{"compound": "silicon (Si)", "system": "(001)-oriented surface, 5.4 Å film with H-terminated surfaces", "method": "PBEsol", "surface energy γ relative to the bulk crystal and gas-phase H2 [J/m2]": 0.488}
{"compound": "germanium (Ge)", "system": "(111)-oriented surface, 6.7 Å film with H-terminated surfaces", "method": "PBE", "surface energy γ relative to the bulk crystal and gas-phase H2 [J/m2]": 0.287}
{"compound": "Sn3GeSi2(010) slab", "space_group": "Imm2", "system": "6.5 Å film with H-terminated surfaces", "method": "PET-OMAD-S (machine-learned potential)", "surface energy γ relative to the bulk crystal and gas-phase H2 [J/m2]": 0.340}
{"compound": "SiGe", "space_group": "P63mc", "system": "(10-10) surface, 13.6 Å film, hydrogen-capped", "method": "PBEsol", "surface energy γ relative to the bulk crystal and gas-phase H2 [J/m2]": 0.240}
{"compound": "GeSi2(001) slab", "space_group": "C2/m", "system": "11.5 Å film with H-terminated surfaces", "method": "PET-OMat-S (machine-learned potential)", "surface energy γ relative to the bulk crystal and gas-phase H2 [J/m2]": 0.128}
{"compound": "SnGe4Si(11-20) slab", "space_group": "P3m1", "system": "8.2 Å film with H-terminated surfaces", "method": "PBE", "surface energy γ relative to the bulk crystal and gas-phase H2 [J/m2]": 0.276}
{"compound": "SnGeSi4(010) slab", "space_group": "Imm2", "system": "18.0 Å film with H-terminated surfaces", "method": "r2SCAN", "surface energy γ relative to the bulk crystal and gas-phase H2 [J/m2]": 0.152}
{"compound": "Ge3Si", "space_group": "P3m1", "system": "(11-20) surface, 8.0 Å film, hydrogen-capped", "method": "PET-OMAD-S (machine-learned potential)", "surface energy γ relative to the bulk crystal and gas-phase H2 [J/m2]": 0.273}
{"compound": "4H-silicon carbide(10-10) slab", "system": "10.7 Å film with H-terminated surfaces", "method": "PET-OMat-S (machine-learned potential)", "surface energy γ relative to the bulk crystal and gas-phase H2 [J/m2]": -0.171}
{"compound": "SnGe(0001) slab", "space_group": "R-3m", "system": "7.2 Å film with H-terminated surfaces", "method": "MACE-MPA-0 (machine-learned potential)", "surface energy γ relative to the bulk crystal and gas-phase H2 [J/m2]": 0.311}
{"compound": "SnSi3(100) slab", "space_group": "Fmm2", "system": "8.1 Å film with H-terminated surfaces", "method": "PET-MAD-S 1.6 (machine-learned potential)", "surface energy γ relative to the bulk crystal and gas-phase H2 [J/m2]": 0.277}
{"compound": "C", "space_group": "Fd-3m", "system": "(111) surface, 6.2 Å film, hydrogen-capped", "method": "PET-OMAD-S (machine-learned potential)", "surface energy γ relative to the bulk crystal and gas-phase H2 [J/m2]": -0.901}
{"compound": "SnSi2Ge3(100) slab", "space_group": "Pmn2_1", "system": "6.1 Å film with H-terminated surfaces", "method": "PBEsol", "surface energy γ relative to the bulk crystal and gas-phase H2 [J/m2]": 0.273}
{"compound": "GeSi3(010) slab", "space_group": "P2_1/m", "system": "3.9 Å film with H-terminated surfaces", "method": "SevenNet-0 (machine-learned potential)", "surface energy γ relative to the bulk crystal and gas-phase H2 [J/m2]": 0.012}
{"compound": "α-tin(110) slab", "space_group": "Fd-3m", "system": "11.8 Å film with H-terminated surfaces", "method": "PBE", "remark": "doubtful: it includes the strain energy of another functional's geometry", "surface energy γ relative to the bulk crystal and gas-phase H2 [J/m2]": 0.480}
{"compound": "Si2GeSn(11-20) slab", "space_group": "P3m1", "system": "8.2 Å film with H-terminated surfaces", "method": "r2SCAN", "surface energy γ relative to the bulk crystal and gas-phase H2 [J/m2]": 0.191}
{"compound": "SnGe3(11-20) slab", "space_group": "R3m", "system": "8.4 Å film with H-terminated surfaces", "method": "MACE-MPA-0 (machine-learned potential)", "surface energy γ relative to the bulk crystal and gas-phase H2 [J/m2]": 0.321}
{"compound": "GeSi5", "space_group": "Imm2", "system": "(010) surface, 17.4 Å film, hydrogen-capped", "method": "PET-OMat-S (machine-learned potential)", "surface energy γ relative to the bulk crystal and gas-phase H2 [J/m2]": 0.092}
{"compound": "Ge5Si", "space_group": "Imm2", "system": "(010) surface, 6.1 Å film, hydrogen-capped", "method": "PBE", "surface energy γ relative to the bulk crystal and gas-phase H2 [J/m2]": 0.345}
{"compound": "SiSn(10-11) slab", "space_group": "R-3m", "system": "7.1 Å film with H-terminated surfaces", "method": "MACE-MPA-0 (machine-learned potential)", "surface energy γ relative to the bulk crystal and gas-phase H2 [J/m2]": 0.297}
{"compound": "Sn2Ge3(100) slab", "space_group": "C2/m", "system": "12.5 Å film with H-terminated surfaces", "method": "MACE-MPA-0 (machine-learned potential)", "surface energy γ relative to the bulk crystal and gas-phase H2 [J/m2]": 0.374}
{"compound": "Si3Ge2Sn(010) slab", "space_group": "Imm2", "system": "8.1 Å film with H-terminated surfaces", "method": "PBE", "remark": "doubtful: it includes the strain energy of another functional's geometry", "surface energy γ relative to the bulk crystal and gas-phase H2 [J/m2]": 0.206}
{"compound": "SnSi2(010) slab", "space_group": "Imm2", "system": "6.1 Å film with H-terminated surfaces", "method": "PET-MAD-S 1.6 (machine-learned potential)", "surface energy γ relative to the bulk crystal and gas-phase H2 [J/m2]": 0.403}
{"compound": "GeSi4(100) slab", "space_group": "C2/m", "system": "16.9 Å film with H-terminated surfaces", "method": "LDA", "remark": "doubtful: it includes the strain energy of another functional's geometry", "surface energy γ relative to the bulk crystal and gas-phase H2 [J/m2]": 0.037}
{"compound": "SnGeSi(11-20) slab", "space_group": "P3m1", "system": "8.3 Å film with H-terminated surfaces", "method": "PBEsol", "surface energy γ relative to the bulk crystal and gas-phase H2 [J/m2]": 0.253}